DFT results

Q: What does HSE06 give for Fr$_2$H$_3$Rb (space group I4/mmm, no. 139)?
A: The calculated energy band gap is 3.06 eV.

Task: estimate the HSE12 result for C$_8$Si$_7$Sn (space group F$\bar{4}$3m, no. 216).
Answer: calculated energy band gap 2.50 eV